| compound | theory | atomic volume [A^3/atom] |
|---|---|---|
| vacancy-ordered double perovskite cesium titanium(IV) bromide | DFT (PBE) | 38 |